Calculated properties

RPBE gives the (010) GaGe₂Ni₆Sb surface (Pmc2₁) (slab: large) a RPBE ΔE_ads(*H) of -0.40 eV, a RPBE ΔE_ads(*Cl) of -0.59 eV and a RPBE adsorption energy difference E_ads(H) − E_ads(Cl) of 0.18 eV.
RPBE gives the (100) LiO₂Ti surface (I4₁/amd) (slab: large) a RPBE ΔE_ads(*H) of -0.18 eV.
RPBE predicts that the (10-1) surface of MnFe3As4 (Pm) (slab: large) has a RPBE ΔE_ads(*H) of -0.27 eV, a RPBE ΔE_ads(*S) of -0.79 eV and a RPBE adsorption energy difference E_ads(H) − E_ads(S) of 0.53 eV.
RPBE predicts that the (001) GaIr₂Pt₄Th₂ surface (C2/m) has a RPBE ΔE_ads(*H) of -0.23 eV, an E_ads of CH₃ (RPBE) of 1.19 eV and an E_ads(H) − E_ads(CH₃) (RPBE) of -1.43 eV.
RPBE predicts that the (0001) Cu₃S₂ surface (R3̄m) (slab: large) has a RPBE ΔE_ads(*H) of 0.58 eV.
RPBE gives the (110) As₁₅Ga₁₇ surface (I4̄3m) (remark: relaxed again to a volume 9% larger than its try's) a RPBE ΔE_ads(*H) of 0.37 eV.
RPBE predicts that the (110) MnSi₆TaW surface (I4mm) (slab: large) has a RPBE ΔE_ads(*H) of -0.29 eV.
RPBE predicts that AsPtTm (P6̄m2) has a RPBE ΔE_ads(*H) of -0.35 eV.